Calculated properties

With r2SCAN, we obtain for rock salt-type Ga0.75Sc0.25N:In (2.08% of cations) (unstressed, disorder represented by a single Ga35Sc12InN48 quasirandom cell) (remark: not checked against measurements) a cell parameter a of 4.309 Å.